Calculated properties

We ran GGA-PBEsol on rhombohedral LaAlO3 in R-3c (remark: doubtful) and found that its hole effective mass (harmonic mean over directions) is 1.604 m_0.